r²SCAN gives the Cl-doped asymmetric Σ75 (3 4̄ 0)/(2 1̄1 10) grain boundary (52.2°) in CsCl-type RuAl (lowest-energy structure located, 3.0 solutes per nm²) (remark: the solute changed the boundary's structure; a lower structure may exist) a minimum Cl–Al separation of 2.25 Å, an average atoms-in-molecules (AIM) charge of the Cl solutes of -0.85 e and an average Voronoi volume of the Cl solute atoms of 19.2 Å³.
r²SCAN gives the Σ7(321)[1̄11] symmetric tilt GB of CsCl-type NiAl with Cl replacing Ni (solute concentration per unit boundary area: 3.26 nm⁻²) (remark: the solute changed the boundary's structure) a minimum Cl–Al separation of 2.32 Å, a minimum Cl–Ni separation of 2.43 Å, a Q_Bader of solute Cl of -1.05 e and an expansion normal to the boundary relative to the clean boundary of 0.57 Å.